compound	symmetry	case	functional	remark	surface energy [J m⁻²]
YSc2PtGa3Ge2	Amm2	(010) surface, 17.8 Å slab	HSE06 hybrid DFT	doubtful: it includes the strain energy of another functional's geometry	0.88
Sr2MgPt2Sn3	Cm	(010) surface, 4.4 Å slab	vdW-DF3-opt1	doubtful: it includes the strain energy of another functional's geometry	0.99
MgBeZn2Te4	P3m1	(11-20) surface, 8.5 Å slab	HISS	doubtful: it includes the strain energy of another functional's geometry	0.25
B3P2As	P3m1	(11-20) surface, 8.1 Å slab	SCAN+rVV10	doubtful: it includes the strain energy of another functional's geometry	2.06
Ni4Cu3Al	I4/mmm	(100) surface, 7.2 Å slab	HSE06 hybrid DFT	doubtful: it includes the strain energy of another functional's geometry	1.89
BaSr3Cu2	C2/m	(110) surface, 8.3 Å slab	vdW-DF2	doubtful: it includes the strain energy of another functional's geometry	0.42
Ba2AuN2	C2/c	(010) surface, 4.3 Å slab	PET-OMat-S (machine-learned potential)	-	0.46
CsHSe	P21/m	(100) surface, 9.5 Å slab	DFT-LDA	doubtful: it includes the strain energy of another functional's geometry	0.20
RbAmO2F2	R-3m	(11-20) surface, 4.2 Å film	HSE12s	doubtful: it includes the strain energy of another functional's geometry	0.21
CoMoP2	P63/mmc	(11-20) surface, 8.2 Å slab	HSE06 hybrid DFT	doubtful: it includes the strain energy of another functional's geometry	2.66
β-ZrSi	Cmcm	(100) surface, 5.6 Å film	BLYP	doubtful: it includes the strain energy of another functional's geometry	1.72
In5Te2Se2S	R3m	(11-20) surface, 8.3 Å slab	DFT (PBEsol)	-	0.28
Tl2SeCl2Br4	I4/m	(101) surface, 17.4 Å slab	DFT-LDA	doubtful: it includes the strain energy of another functional's geometry	0.14
RhCu5Al6	Cmmm	(010) surface, 18.9 Å slab	HISS	doubtful: it includes the strain energy of another functional's geometry	1.20
MnPt2Ni9	P-3m1	(0001) surface, 18.6 Å film	r2SCAN meta-GGA	doubtful: it includes the strain energy of another functional's geometry	1.72
CsGaP	Immm	(100) surface, 7.7 Å slab	r2SCAN meta-GGA	-	0.68
Ta2NbMo8	C2/m	(001) surface, 20.5 Å slab	r2SCAN meta-GGA	-	3.47
Hf2NiP	P21/m	(010) surface, 3.6 Å film	HSE06 hybrid DFT	doubtful: it includes the strain energy of another functional's geometry	2.36
NbW4Mo	C2/m	(100) surface, 7.8 Å slab	r2SCAN meta-GGA	-	3.69
TiRh5Ga4	P4/mmm	(110) surface, 4.2 Å slab	HSE06 hybrid DFT	doubtful: it includes the strain energy of another functional's geometry	1.75
Zr3N2	R3m	(11-20) surface, 4.8 Å film	r2SCAN meta-GGA	-	2.21
La2WN4	Fddd	(001) surface, 9.8 Å film	BEEF-vdW	doubtful: it includes the strain energy of another functional's geometry	0.99
SrMgPd4Sn2	R-3m	(11-20) surface, 11.3 Å slab	MACE-MPA-0 (machine-learned potential)	-	0.80
AgAl3	Pmmn	(010) surface, 4.0 Å film	DFT (PBEsol)	-	1.21